Computed values

## Ac1 O4 Pa1 (Pmmn, no. 59)
r2SCAN results
calculated energy gap: 3.28 eV

## Ag1 Mg1 Yb1 (Pnma, no. 62)
PBE results
net magnetization: 0.00 μB/atom